First-principles data

the gas-phase protolysis Ni(CH2CHCH2)Cp + CH3CH2OH → Ni(CH3CH2O)Cp + CH3CHCH2 by ωB97X-D3(BJ) → Ni-C distance (reacting bond in the first reactant) 1.94 Å, Ni-C Mayer bond order (reacting bond in the first reactant) 1.96, Hirshfeld charge on the Ni in the first reactant 0.10 e, H-O distance (reacting bond in the second reactant) 0.96 Å, H-O Mayer bond order (reacting bond in the second reactant) 0.98
amorphous In-Zn-O with In:Zn = 1:5, O atom (bonded to 4 Zn at 1.84 to 2.21 Å), defect-free, melt-quenched sample 6 by r2SCAN (remark: such values missed their lab check; a learned potential made the glass) → quadrupole coupling C_Q of ¹⁷O 2.95 MHz, field-gradient asymmetry η 0.89
clean MgO(100) surface, one impact of a neutral 50 eV Ar atom, incident along the normal, aimed at a point 0.1 Å from the highest Mg atom, on a line that passes 0.10 Å from Mg at the top and 0.09 Å from O 2.1 Å below the top, slab at 0 K, depths below the host's highest atom, negative above it by r2SCAN molecular dynamics (remark: one trajectory, not a mean) → depth of the projectile (at 0.8 fs) -4.02 Å, depth of the projectile (at 5 fs) -3.37 Å, depth of the projectile (at 9.2 fs) -2.72 Å, depth of the projectile (at 13.4 fs) -2.07 Å, depth of the projectile (at 17.7 fs) -1.43 Å, depth of the projectile (at 20.8 fs) -1.08 Å
the reaction Al(CH3)3F* + RuF4* → Al(CH3)2F* + Ru(CH3)F4* on Al/Ru-terminated RuAl(110) by RPBE//rev-vdW-DF2 (remark: a bond is so stretched that an adsorbate may be little more than its pieces; the path may not begin at the reactant's pose; further bonds break past the saddle) → activation barrier from the separately adsorbed reactants 0.89 eV
CuBiP2Se6 monolayer isostructural with monolayer CuInP2S6, relaxed from a polar start, dipole up by r2SCAN+rVV10 (remark: another form is lower than the polar one) → lattice constant 6.558 Å
reaction Si2Cl6* → 2 SiCl3* on Si-terminated NbSi2(10-12) precovered with 3.9 Si per nm², supercell area of 1.53 nm² by RPBE//rev-vdW-DF2 (remark: the search may have missed a lower arrangement of the layer; DFT didn't follow the whole path; the reactant is unbound in this method, so this means little) → activation barrier from the adsorbed reactant 0.62 eV
borophosphosilicate glass with three B and two P to 14 Si (modelled as Si28B6P4O75), reaction Si-O + CH3OH → Si-OCH3 + H-O of one molecule with one Si-O bond, mean over 3 typical bonds by r2SCAN+rVV10 (remark: this method missed its lab check on reaction energies; the glass is a bond-switching model) → reaction energy (from the free gas and the empty glass, negative if favourable) 0.41 eV
hydroxylated rutile SnO2(110), with 4.7 terminal OH and 4.7 bridging OH per nm², etch step *Sn + *OH + HF(g) → *Sn-F + H2O(g) (HF turning OH into H2O), cell area 1.29 nm² by HSE06-D3(BJ)//r2SCAN+rVV10 (remark: sensitive to the slab's thickness) → theoretical gap of the thin slab with its surface states (before the step) 3.36 eV, highest occupied level of the slab (before the step, relative to vacuum) -8.41 eV, lowest unoccupied level of the slab (before the step, relative to vacuum) -5.05 eV, theoretical gap of the thin slab with its surface states (after the step, with any gaseous product gone) 3.33 eV, highest occupied level of the slab (after the step, with any gaseous product gone, relative to vacuum) -8.58 eV, lowest unoccupied level of the slab (after the step, with any gaseous product gone, relative to vacuum) -5.24 eV
fluorine-passivated wurtzite ZnO(10-10) with 11.9 fluorine atoms per nm², ligand transfer F* + SiHCl3 → Cl* + SiHFCl2, which hands Cl to a top Zn atom (originally bonded to 4 F and 1 O), 1.34 nm² supercell by RPBE//r2SCAN+rVV10 (remark: not checked against measurements; the ligand ends on another atom; the surface is metastable, as it has a lower form) → reaction energy (from the most strongly bound state found to the separated products) -0.41 eV
ferroelectric orthorhombic hafnium(IV) oxide, pair made of substitutional Si on the Hf site and substitutional Sc on the Hf site (Si_Hf–Sc_Hf), charge 0, spin 1/2, about C1 symmetry, nucleus: Hf with 7 O at 2.05 to 2.37 Å, 3.57 Å from the atom with the most spin by PBEsol on HSE06 geometries (remark: a lower, rearranged state exists; the electron may be partly the host's own; the isotropic part lacks core polarization) → isotropic ¹⁷⁷Hf hyperfine coupling a -5.36 MHz, axial ¹⁷⁷Hf hyperfine coupling b (A∥ = a + 2b) 0.14 MHz
single Zr_Si substitution in the top atomic plane of the Si-terminated (011) surface of MnP-type RhSi, unit cell with b < a < c by RPBE on rescaled rev-vdW-DF2 geometries (remark: the same calculation in rev-vdW-DF2 missed its lab check on pure metals) → substitution energy (Zr taken from solid Zr, Si returned to solid Si) 0.41 eV
ordered Hf0.5Zr0.5O2 (space group Pc), pair made of substitutional N on the O site and substitutional F on the O site (N_O–F_O), polar orthorhombic phase, Hf and Zr in alternate (001) planes, charge -1, spin 1/2, on the O site with 1 Hf and 2 Zr at a mean 2.11 Å and the O site with 2 Hf and 2 Zr at a mean 2.19 Å, about C1 symmetry, nucleus: F with 2 Zr at 2.17 to 2.33 Å and 1 Hf at 2.25 Å, part of the defect, 2.17 Å from the atom with the most spin by HSE06 (remark: in a test radical the isotropic part was over 25% off the all-electron value) → principal ¹⁹F hyperfine value (smallest in size) -12.1 MHz, principal ¹⁹F hyperfine value (middle in size) -13.0 MHz, principal ¹⁹F hyperfine value (largest in size) 13.9 MHz, core-polarization part of the isotropic ¹⁹F hyperfine coupling -2.16 MHz
amorphous In-Zn-O with In:Zn = 1:2, O atom (neighbours Zn at 1.92 Å (which has 4 O), Zn at 1.93 Å (4 O), In at 2.25 Å (5 O), In at 2.58 Å (6 O)), defect-free quenched configuration #4, spectral broadening 1 eV, measured ZnO peak used as the energy calibration standard by LAK with a full core hole on r2SCAN geometries (remark: such values missed their lab check; a learned potential made the glass) → onset of the O K-edge absorption (where the cross-section reaches 0.25 Mb) 531.04 eV, centroid of the O K-edge absorption (over 528 to 548 eV) 538.50 eV, peak energy of the O K-edge absorption (1st of 3 peaks) 534.5 eV, peak energy of the O K-edge absorption (2nd of 3 peaks) 539.7 eV, peak energy of the O K-edge absorption (3rd of 3 peaks) 545.4 eV
amorphous Ga-Zn-O with Ga:Zn = 1:1, O atom (bonded to 3 Ga; 3.65 Å from the defect) at interstitial H (charge +1; as a hydroxyl; nearest metals Zn at 2.3 Å, Ga at 2.3 Å, Zn at 2.4 Å, Ga at 2.6 Å and Ga at 2.6 Å) by r2SCAN (remark: such values missed their lab check; a learned potential made the glass) → quadrupole coupling C_Q of ¹⁷O 6.09 MHz, field-gradient asymmetry η 0.59
diamond cubic Si (space group Fd-3m), N on Si's site next to Sn on Si's site, net spin 1 μB at charge 0 and 0 μB at charge -1 by HISS (remark: this method missed its lab check) → transition level above valence band (0/-1) 1.22 eV, transition level below conduction band (0/-1) 0.20 eV
C (space group Fd-3m), Be on C's site next to Mg on C's site, in its lowest form at each charge by HSE06 → lowest principal value of the elastic dipole (positive if it expands the crystal) (charge 0) 22.9 eV, middle principal value of the elastic dipole (positive if it expands the crystal) (charge 0) 34.3 eV, highest principal value of the elastic dipole (positive if it expands the crystal) (charge 0) 34.3 eV
β-Si3N4(0001) with 6.0 NH2 and 6.0 NH per nm², reaction N-Ti(NMe2)3* + NH3 + NH3 → N-Ti(NH2)(NMe2)2* + HNMe2 + NH3 (co-reactant's ligand exchange; following N-H* + Ti(NMe2)4 → N-Ti(NMe2)3* + HNMe2; the grafted Ti is bonded to one NH of the surface), 1.50 nm² cell by rev-vdW-DF2//r2SCAN+rVV10 (remark: not checked against measurements) → co-adsorption energy of both molecules before reaction (negative if bound) -0.61 eV, reaction energy (from the separated reactants to the separated products) 0.09 eV, reaction energy (from the separated reactants to the separated products, at the best site found) -0.03 eV, reaction energy (from the separated reactants to the adsorbed products, before desorption) -0.21 eV, desorption energy of both gaseous products 0.30 eV
Al(CH3CH(CH2)CH3)2(CH2CHCH2) adsorbed on Al-terminated NiAl(100) by r2SCAN+rVV10//rev-vdW-DF2 (remark: the same calculation in rev-vdW-DF2 missed its lab check) → adsorption energy (negative if bound) -3.25 eV, formation energy (against Al(s), CH4(g) and H2(g)) 6.19 eV
interstitial La in amorphous Si4O5N2, mean of per-cell minimum-energy sites by HSE06 on r2SCAN geometries (remark: not checked against measurements; a learned potential made the glass) → transition level above valence band (+3/+1) 1.59 eV
first intermediate in the aqueous cleavage of the Ge-Ge bond of Ge(GeH3)(OH)2-GeH3 (a cluster model of germanium) by water, 4 further explicit waters, in pure water, associative path; at this point: adduct by ωB97M-V/SMD//B3LYP-D4 → Ge-Ge Wiberg bond order (bond to the leaving group) 0.92, intrinsic atomic orbital charge on the central Ge 0.93 e, intrinsic atomic orbital charge on the leaving Ge 0.23 e
amorphous In-Zn oxide (In:Zn = 1:3), O atom (bonded to 2 In and 2 Zn; 3.86 Å from the defect) at interstitial H (charge -1; as a hydroxyl; nearest metals Zn at 2.3 Å, Zn at 2.4 Å, Zn at 2.4 Å, In at 2.7 Å and Zn at 2.8 Å) by HSE06 on r2SCAN geometries (remark: such values missed their lab check; a learned potential made the glass; it may ionize in a larger cell; metals trap two of the electrons, and in HSE06 such forms are almost never as stable as charge +1; includes a lasting rearrangement of the glass) → quadrupole coupling C_Q of ¹⁷O 3.03 MHz
the first transition state in the aqueous cleavage of the Al-N bond of AlCl2(H2O)-NH2 (a cluster model of AlN) by HBr, 3 further explicit waters, etchant at 1 mol/L, its parts already together, a path on which the metal first binds the new group; at this point: Al-Br forms by B3LYP-D4/C-PCM → Al-N distance (bond to the leaving group) 1.991 Å, magnitude of the imaginary frequency 38 cm-1, Al-Br distance (forming bond) 2.971 Å, angle between the forming bond and the bond to the leaving group 81 degrees
Ga-doped cubic ZnS (F-43m) with 6.25% of the Zn sites substituted (1.6×10²¹ cm⁻³), neutral dopants arranged periodically, fixed undoped r2SCAN cell, without spin-orbit interaction by r2SCAN (remark: not checked against measurements; its carriers are neither clearly free nor bound) → theoretical mean energy of the majority-spin Ga s level in the gap (above the valence band edge) 2.58 eV, theoretical bottom of the majority-spin Ga s level in the gap (above the valence band edge) 2.30 eV, theoretical top of the majority-spin Ga s level in the gap (above the valence band edge) 2.64 eV, filling of the majority-spin Ga s level in the gap 97 %, share on Ga of the majority-spin Ga s level in the gap 39 %
α-gallium sesquioxide (space group R-3c), substitutional P on the O site (P_O), q = +5, P relaxed off-site to a vacancy–interstitial-like geometry, no electron–phonon scattering, defect density 1e20 cm⁻³ by r2SCAN + T-matrix and Boltzmann transport (remark: this method missed its lab check on dopants that give free carriers) → mean phonon-defect scattering rate from the mass change alone (1.5 THz) 0.010 ns⁻¹, mean phonon-defect scattering rate from the mass change alone (2 THz) 0.032 ns⁻¹, mean phonon-defect scattering rate from the mass change alone (3 THz) 0.16 ns⁻¹, mean phonon-defect scattering rate from the mass change alone (4 THz) 0.42 ns⁻¹, mean phonon-defect scattering rate from the mass change alone (6 THz) 0.46 ns⁻¹, mean phonon-defect scattering rate from the mass change alone (8 THz) 12 ns⁻¹